Ba₂NiHg intermetallic (R3m, rhombohedral) by DFT (LDA) -> atomic volume 35 Å³/atom
Mg₃Y intermetallic (Pm3̄m, cubic) by DFT-r2SCAN -> atomic volume 25 Å³/atom